h-BN [P63/mmc], Be on B's site next to C on B's site, at the measured lattice, charge -1, spin 1/2, about Cs symmetry, nucleus: B with 3 N at 1.44 to 1.45 Å, 2.47 Å from the atom with the most spin by r2SCAN on HSE06 geometries (remark: in a test radical the isotropic part was over 25% off the all-electron value) -> ¹¹B Fermi contact term A_iso 5.76 MHz, dipolar hyperfine coupling T of ¹¹B (A∥ = a_iso + 2T) 2.48 MHz
Ti2AlN [P63/mmc], MAX-phase structure, in tension along [0001], other stresses relaxed by PBEsol -> true stress σ at a tensile strain of 1% 2.55 GPa, true stress σ at a tensile strain of 2.5% 6.27 GPa, true stress σ at a tensile strain of 5% 12.2 GPa, true stress σ at a tensile strain of 7.5% 17.3 GPa, true stress σ at a tensile strain of 10% 21.6 GPa, true stress σ at a tensile strain of 12.5% 25.1 GPa
CH3OH on MeCp-covered Rh(111) (MeCp coverage 1.9 nm⁻²), slab cell with a surface area of 1.57 nm² by rev-vdW-DF2 -> maximum C-H bond length within the adsorbate 1.11 Å, C–O bond length in the adsorbate 1.43 Å, O–H bond length in the adsorbate 0.99 Å
zinc-blende cadmium telluride [F-43m], point defect Sb_Cd by HSE06 -> shortest Sb–Te bond length, q = +2 2.83 Å, Δr(Sb) from the lattice site, q = +2 0.03 Å, shortest Sb–Te bond length, q = +1 2.88 Å, Δr(Sb) from the lattice site, q = +1 0.18 Å, shortest Sb–Te bond length, q = 0 2.89 Å, Δr(Sb) from the lattice site, q = 0 1.03 Å